DFT results

r2SCAN+U run on NiTe6O13 (R-3, rhombohedral), at 300 K finished: median free path (heat carriers) = 38 nm, median speed (heat carriers) = 2.3 km/s, median lifetime (heat carriers) = 13 ps
r2SCAN+rVV10 run on strontium polonide (SrPo) (Fm-3m, cubic), at 600 K finished: median free path (heat carriers) = 15 nm, median speed (heat carriers) = 1.5 km/s, median lifetime (heat carriers) = 9.4 ps
r²SCAN run on LiNaS (P4/nmm, tetragonal), at 600 K finished: median free path (heat carriers) = 4.1 nm, median speed (heat carriers) = 3.2 km/s, median lifetime (heat carriers) = 1.2 ps
r2SCAN+U run on TmFeO3 (Pnma), at 300 K finished: median free path (heat carriers) = 51 nm, median speed (heat carriers) = 2.9 km/s, median lifetime (heat carriers) = 14 ps